DFT results

CuAcOS (space group P4/nmm) | r2SCAN | average volume per atom 18.2 Å^3/atom
LiSiB (space group P6_3mc) | r2SCAN | mass per unit volume 2.45 g/cm3 | energy above the convex hull of competing phases 110 meV per atom | cohesive energy (E_coh) 4.25 eV/atom
CaTiF6 (space group Fm-3m) | HSE06 | calculated direct band gap 7.06 eV
Ti2PTe2 (space group P-3m1) | rev-vdW-DF2 | mass per unit volume 5.77 g/cm3 | energy above the convex hull of competing phases -16 meV per atom | density of states at the Fermi level 0.48 per eV per atom
RaSrHf2O6 (space group Pmma) | r2SCAN | ε∞ 4.25 | frequency of the lowest Γ-point optical mode -45 cm-1 | highest zone-centre phonon wavenumber with the longitudinal-optical (LO) correction 822 cm-1
ThCo2As2 (space group P4/nmm) | r2SCAN | mass per unit volume 10.23 g/cm3 | energy above the convex hull of competing phases 9 meV per atom | cohesive energy (E_coh) 5.00 eV/atom | density of states at the Fermi level 0.32 per eV per atom
BaCaCl4 (space group C2/c) | PBEsol | isochoric thermal pressure coefficient γV at 300 K calculated with PBEsol 1.67 MPa/K
K3GaH6 (space group Fm-3m) | a learned potential, on a structure that the potential relaxed and DFT didn't | V_MLIP (MLIP-relaxed geometry, not DFT-relaxed) 14.94 Å^3/atom | formation energy from a machine-learning potential on its own relaxed structure without DFT relaxation -0.130 eV/atom | ΔE_MLIP vs. competing phases (MLIP-relaxed, not DFT-relaxed) 108 meV per atom